Calculated properties

We ran PBE on cubic perovskite TiSnO3 and found that its mean atomic volume is 12.3 Å3/atom.

When MoGeSi (I4mm, no. 107) (+2% isotropic strain within the (001) plane) is calculated with RPBE, the calculated band gap is 0.00 eV.

We ran Stillinger-Weber (force field) on Cd7S3Se2Te2 (Imm2, no. 44) (+0.5% isotropic strain within the (010) plane) and found that its mean atomic volume is 28.2 Å3/atom.

We ran PBEsol on CdLi2SiO4 (C2/m, no. 12) (-1.2% isotropic strain within the (001) plane) and found that its longest Si–X distance (X = first-shell neighbor) is 1.871 angstrom and its lattice strain perpendicular to the (001) planes is 0.681 %.

We ran r²SCAN on LaK3Cl6 (Fm-3m, no. 225) and found that its calculated density is 2.107 g/cm3, its mean nearest-neighbour distance is 3.029 angstrom, its lattice parameter a is 11.39 angstrom and its average of the 2 shortest interatomic distances from the Cl site is 2.848 angstrom.

We ran HSE06@PBE on SnGe3O8 (C2, no. 5) (in the unit cell of SnSi3O8) and found that its calculated Eg (direct) is 4.588 eV.

We ran LDA on PtNi3Si4 (Pm, no. 6) and found that its average DOS within approximately ±0.2 eV of the Fermi level is 0.306 states/eV per atom.

When ZnMg6O7 (C2/m, no. 12) (-1% isotropic strain within the (100) plane) is calculated with PBEsol, the lattice parameter a is 9.935 angstrom, the unit-cell edge length b is 2.955 angstrom, the cell parameter along the c axis is 8.858 angstrom, the calculated density is 4.147 g/cm3, the mean nearest-neighbour distance is 2.085 angstrom and the shortest Zn nearest-neighbour distance is 2.111 angstrom.